Calculated properties

At the DFT (LDA) level, cubic BaFeO3 (Pm-3m) (-1.2% uniaxial strain along [111]) shows a density of states within about 0.2 eV of the Fermi level of 0.251 states/eV per atom, a spin polarisation near the Fermi level of -25.77 % and a largest spin moment on one atom of 2.739 μB.
At the SCAN+rVV10 level, In (Im-3m) shows a density of states within about 0.2 eV of the Fermi level of 0.444 states/eV per atom and a mean Fermi velocity of 15.64 10⁵ m/s.
At the WC level, ZnMoN2 (P63mc) shows a density of states within about 0.2 eV of the Fermi level of 0.036 states/eV per atom.
At the DFT-HSE06 level, MnFe5Tl4 (P4/mmm) (remark: doubtful: the cell isn't fully relaxed) shows a density of states within about 0.2 eV of the Fermi level of 0.432 states/eV per atom, a spin polarisation near the Fermi level of -26.17 % and a largest spin moment on one atom of 3.950 μB.
At the AM05 level, HgCrF6 (R-3) shows a density of states within about 0.2 eV of the Fermi level of 0.802 states/eV per atom, a spin polarisation near the Fermi level of 100 % and a largest spin moment on one atom of 1.858 μB.
At the DFT-PBEsol level, Co2Ni3 (Immm) (at the lattice parameters of Rh2Ni3) shows a density of states within about 0.2 eV of the Fermi level of 1.353 states/eV per atom and a spin polarisation near the Fermi level of -75.62 %.
At the MS2 level, Cu (I4/mmm) shows a density of states within about 0.2 eV of the Fermi level of 0.303 states/eV per atom and a mean Fermi velocity of 10.96 10⁵ m/s.
According to DFT (LDA), Nb3Mo3PbGe (R3) (+1% uniaxial strain along [0001]) has a density of states within about 0.2 eV of the Fermi level of 0.457 states/eV per atom.